Calculated properties

* NbSe₄ in P4/mcc, tetragonal: SG4 computed band gap 0.00 eV
* BeZnGe2As4 in I-4, -0.5% uniaxial strain along [110]: GGA-PBEsol computed band gap 0.51 eV
* PtIr₃Ge₂Si₂ in Amm2, orthorhombic: HISS+SOC computed band gap 0.00 eV
* Hf2TiSe6 in R-3, +3% biaxial strain in the (0001) plane: HSE06+D3(BJ) computed band gap 0.52 eV